Computed values

Task: estimate the rev-vdW-DF2 result for CCHCHCHCHC adsorbed on the Ir (111) facet (remark: this method missed its lab check).
Answer: formation energy relative to CH4(g) and H2(g) 5.30 eV

Q: What does PBEsol on r²SCAN+rVV10 geometries give for a substrate-free Hf0.5Zr0.5O2 film 2 cation layers thick, cut parallel to the (111) plane of the non-polar Pbcn crystal (indexed with a = 4.9 Å, b = 5.7 Å, c = 5.2 Å, alternating Hf/Zr layers, no adsorbates) (remark: not checked against measurements; the film left that phase as it relaxed, and what it became depends on the search)?
A: The slab energy in excess of the bulk crystal divided by the total area of both surfaces is 1.166 J m-2, the ΔE_tot w.r.t. the bulk P21/c phase is 1026.1 meV per cation and the unsigned vacuum potential jump ΔV_vac between opposite faces is 0.01 eV.

Task: estimate the r²SCAN-D4/SMD//B3LYP-D4 result for the aqueous cleavage of the Si-Ge bond of Si(SiH3)2(OH)-GeH3 (a cluster model of SiGe) by water (3 further explicit waters, in pure water, direct path with no adduct) (remark: this method missed its lab check; the change with temperature is unreliable; ωB97M-V's barriers for Ge and SiGe are far above those from measured etch rates).
Answer: log10 of the Eyring rate constant per bond (s⁻¹) in pure water at 80 °C 1.9 and log10 of the Eyring rate constant per bond (s⁻¹) in pure water at 160 °C 2.4

Q: What does rev-vdW-DF2//r²SCAN+rVV10 give for the reaction Co(CO)3(NO) → Co(CO)3* + NO* on clean (111) surface of copper (0.88 nm² supercell) (remark: not checked against measurements; a structure isn't fully relaxed)?
A: The reaction energy to the adsorbed products, relative to the separated reactants is -0.78 eV.

Q: What does r²SCAN-D4/SMD//B3LYP-D4 with 12 explicit outer waters give for the ligand exchange [Ti(OH)4(H2O)2] + C5H8O2 → [Ti(C5H7O2)(OH)3(H2O)] + 2 H2O in water (ligand, in any protonation state: acetylacetonate) (remark: not checked against measurements, and ωB97M-V/SMD's mean absolute error on binding constants is 1.8 log units)?
A: The decadic logarithm of Keq at 25 °C is 10.4.

Q: What does rev-vdW-DF2//PBE0-D3(BJ) give for the gas-phase reaction Al(Me-amd)Cl2 → Al(Me-amd)Cl + Cl (Me-amd: N,N'-dimethylacetamidinate) (remark: not checked against measurements)?
A: The ΔHr(T = 298 K) is 497.5 kJ/mol.

Task: estimate the optB88-vdW//rev-vdW-DF2 result for C2H5 on γ-phase TiAl(110) with Al termination (surface cell area 1.37 nm²) (remark: not checked against measurements; the surface itself rearranges; may be far too high, as forms that rebuild the surface were set aside).
Answer: ΔEf per adsorbate at 8.8 nm^-2 vs. CH4(g) and H2(g), mean 1.50 eV

Q: What does r²SCAN+rVV10 give for the reaction Zr-O + HCl → Zr-Cl + H-O of one molecule with one Zr-O bond in ZrO2 glass (in the reaction product formed at one typical 2.18 Å bond, where the attacked Zr had 7 O ligands and the departing O bound 3 Zr at 102° and 103° to that bond) (remark: a learned potential made the glass; other bonds change too; the molecule splits at another bond first; the attacked bond doesn't fully break)?
A: The Bader atomic charge Q of the attacked zirconium centre is 2.65 e, the atoms-in-molecules (AIM) net charge of the leaving oxygen is -1.33 e, the net Bader charge on the reacting molecule's Cl is -0.74 e and the Bader effective charge of the H atom that undergoes transfer is 0.64 e.

Task: estimate the B3LYP-D4/C-PCM result for the intermediate in the aqueous cleavage of the Si-Si bond of Si(SiH3)F2-SiH3 (a cluster model of silicon) by OH⁻ with N(CH3)4⁺ (3 further explicit waters, etchant at 1 mol/L, its parts already together, associative path; at this point: adduct).
Answer: length of the Si–Si bond to the leaving group 2.363 angstrom, length of the new Si-O bond 1.674 angstrom and angle between the newly formed bond and the leaving-group bond 121 degrees

Task: estimate the DFT-r2SCAN result for an ordered alloy formed by replacing 1 out of every 8 As atoms with P in GaAs [No. 216] (F-43m Ga8As7P cell, zero net charge, [111] tensile loading, transverse and shear stresses relaxed).
Answer: true stress at 1% elongation 1.44 GPa, true stress at 2.5% elongation 3.49 GPa, true stress at 5% elongation 6.64 GPa, true stress at 7.5% elongation 9.34 GPa, true stress at 10% elongation 11.5 GPa and true stress at 12.5% elongation 12.9 GPa

Task: estimate the harmonic transition-state theory on rev-vdW-DF2 result for conversion of surface-bound cyclo[CH(O)CHCH2CH2CHCH] to cyclo[CH(O)CHCH2CHCHCH] by O adatoms, with OH* as co-product, on Rh(211) (remark: this method missed its lab check on barriers).
Answer: log10 k_fwd (s⁻¹ per site, unit coverages) at 200 °C 3.8, log10 k_fwd (s⁻¹ per site, unit coverages) at 300 °C 5.4, log10 k_fwd (s⁻¹ per site, unit coverages) at 400 °C 6.5 and log10 of the reverse rate constant in s⁻¹ at 300 °C, per site at unit coverages -0.6

Task: estimate the B2GP-PLYP-D3(BJ)//ωB97X-D3(BJ) result for the gas-phase dissociative ionization e⁻ + InCl(NMe2)2 → In(NMe2)2⁺ + Cl + 2 e⁻ (remark: not checked against measurements; a ground state's spin is unsure).
Answer: thermodynamic threshold energy at 0 K 10.31 eV